When a (11-20)-oriented surface of PtCu2 (space group P-3m1) (6.7 Å thick film) is calculated with PBE, the average DOS within approximately ±0.2 eV of the Fermi level is 0.633 states/eV per atom.